Simulation summary

1. CdPb$_3$Se$_4$ (Amm2, no. 38): DFT (r2SCAN) strong-absorption onset (α = 10 μm⁻¹) 1.757 eV, reflectivity R(λ = 589 nm) 46.86 %, index of refraction at 589 nm 4.870, index of refraction at 193 nm 1.025, k (193 nm) 1.721
2. SnZnS$_3$ (R$\bar{3}$, no. 148): PBE0 calculated E$_g$^dir 3.053 eV
3. Rh, (110) in-plane biaxial strain of +2%: MEAM (force field) strain energy 18.43 meV atom⁻¹, mean in-plane stress σ$_∥$ (positive = tensile) 10.43 GPa
4. Ga$_2$Mn$_2$Sc$_2$C (C2/m, no. 12), at 5 GPa: DFT (r2SCAN) DOS within ~0.2 eV of E$_F$ 0.454 states/eV per atom
5. GdHgGa (P63/mmc): DFT (PBEsol) calculated energy band gap 0.0 eV
6. UTlF$_6$ (R$\bar{3}$, no. 148): DFT (PBEsol) elastic stiffness constant C$_{44}$ 4.04 GPa, largest local magnetic moment (spin contribution) 0.838 μB, Poisson's ratio (Hill) 0.287
7. Ni5Cu2Au2 (Immm), +2% biaxial strain in the (001) plane, other dimensions held: DFT (PBEsol) (remark: doubtful) strain energy 12.69 meV atom⁻¹
8. W$_2$V (P2$_1$/m, no. 11): DFT (PBEsol) DOS within ~0.2 eV of E$_F$ 0.579 states/eV per atom
9. Bi2O2ClBr, sheet, +2% biaxial strain in its plane: DFT (PBEsol) strain energy 7.544 meV atom⁻¹, average in-plane stress (tensile positive) 2.382 N/m
10. NiPt$_4$CrP (P4/mmm, no. 123): DFT (PBEsol) volume 14 Å³ per atom
11. ScCd$_2$CuTe$_4$ (Aem2, no. 39): PET-OMAD-S (machine-learned potential) G$_H$ 11.06 GPa, E$_{VRH}$ 30.70 GPa, highest zone-center phonon frequency of the computed cell 247.9 cm-1, total energy with respect to the I$\bar{4}$2m-ordered phase 3.235 meV atom⁻¹, Poisson's ratio (Hill) 0.388, longitudinal wave velocity of the polycrystalline aggregate 3.313 km/s
12. GaMoO$_4$ (Cmmm, no. 65): DFT (PBEsol) bulk modulus B$_0$ 228 GPa